Simulation summary

With r²SCAN+U, we obtain for FeVF6 (Imma) a magnetization M of 0.00 μB per atom.
Calculations on YNi4B (P6/mmm) with PBEsol yield a magnetization M of 0.00 μB per atom.
With r²SCAN+U+rVV10, we obtain for Rb2FeAuCl6 (C2/m) a magnetization M of 0.00 μB per atom.
Calculations on CsLaCdTe3 (Cmcm) with r2SCAN yield a magnetization M of 0.00 μB per atom.
Calculations on lead(IV) fluoride (PbF4) (P6_222) with r2SCAN yield a magnetization M of 0.00 μB per atom.
Calculations on Cs2BaSrI6 (P2_1/m) with r²SCAN+rVV10 yield a magnetization M of 0.00 μB per atom.
Calculations on K2LiYP2 (P-4m2) with r²SCANh yield a magnetization M of 0.00 μB per atom.
With r2SCAN, we obtain for NdAu4Sb12 (Im-3) (remark: 4f moments left out) a magnetization M of 0.00 μB per atom.